First-principles data

Compound, Symmetry, System, Theory, Result
ordered MoSe0.25Te1.75, P3m1, under uniaxial strain of -1% in the [1-100] direction, rev-vdW-DF2, average volume per atom 24.8 Å³/atom
ordered ScIn0.5Ga0.5O3, P1, "P1 ordering, 50% unlike pairs", SevenNet-0 (machine-learned potential), average volume per atom 12.4 Å³/atom
Sc4YN5, R-3m, -, MACE-MPA-0 (machine-learned potential), lowest zone-center optical phonon frequency (negative if imaginary) 112.8 cm^-1
Na3Ag3O2I2, P-4m2, -, DFT-PBEsol, lowest zone-center optical phonon frequency (negative if imaginary) 46.72 cm^-1